Simulation summary

Q: What does PET-MAD-S 1.6 (machine-learned potential) give for CdCu4S4Se in #160?
A: The B0 is 79 GPa.

Task: estimate the AM05 result for zirconium tungsten cobalt silicide (ZrWCoSi2) in #119.
Answer: formation enthalpy -0.43 eV/atom